compound & case & method & remark & result \\
\hline
unpassivated (010)-oriented NiSi (Pnma axes, with b the smallest lattice constant) & reaction MoCl5 → MoCl4* + Cl* at a full inhibitor layer of (dimethylamino)trimethylsilane (bound by SiMe3(NMe2) → SiC5H14N* + ½ H2; 0.9 per nm²), surface cell area 1.13 nm², p = 10 Pa & transition-state theory on rev-vdW-DF2//r²SCAN+rVV10 & not checked against measurements; an unconfirmed saddle; other bonds change too; the slab has a lower form; with estimated vibrations & log10 of the rate constant of the reverse reaction in s⁻¹ at 400 °C 10.8 \\
clean TiN(100) surface & reaction [C4H9S]* + Ru(dmbd)(CO)3 → [C4H9S]Ru(dmbd)(CO)2* + CO (Ru(dmbd)(CO)3 = tricarbonyl(2,3-dimethylbutadiene)ruthenium) at a full inhibitor layer of butanethiol (bound by BuSH → C4H9S* + ½ H2; 5.6 per nm²), less one molecule per cell,, surface cell area 1.78 nm², p = 10 Pa & transition-state theory on r²SCAN+rVV10 & not checked against measurements; a spectator ligand has slipped on or left its metal; from a constrained structure, not a true saddle; the reference layer relaxed to a lower form; with estimated vibrations & log10 of the rate constant of the reverse reaction in s⁻¹ at 250 °C 10.2 \\
Cu(111) (clean surface) & reaction Ta(NMe2)5 → C10H29N5Ta* + H* (by C-H scission; Ta(NMe2)5 = pentakis(dimethylamido)tantalum) at a full inhibitor layer of acetylacetone (enol) (bound by Hacac → C5H7O2* + ½ H2; 2.7 per nm²), less one molecule per cell,, surface cell area 1.48 nm², p = 10 Pa & transition-state theory on optB88-vdW//r²SCAN+rVV10 & not checked against measurements; a product has no bond to the surface, and might desorb; an unconfirmed saddle; the inhibitors move aside, over an unknown barrier; with estimated vibrations & log10 of the rate constant of the reverse reaction in s⁻¹ at 250 °C 10.3 \\
W(110) (clean surface) & reaction Mo(NtBu)2(NMe2)2 → Mo(NtBu)2(NMe2)* + NMe2* (Mo(NtBu)2(NMe2)2 = bis(tert-butylimido)bis(dimethylamido)molybdenum) at a full inhibitor layer of 3-hexyne (bound by hexyne → C6H9* + ½ H2; 3.4 per nm²), less one molecule per cell,, surface cell area 1.48 nm², p = 10 Pa & transition-state theory on rev-vdW-DF2//r²SCAN+rVV10 & not checked against measurements; a higher saddle may lie on the way; a product has no bond to the surface, and might desorb; other bonds change too; the inhibitors move aside, over an unknown barrier; with estimated vibrations & log10 of the rate constant of the reverse reaction in s⁻¹ at 250 °C -16.7 \\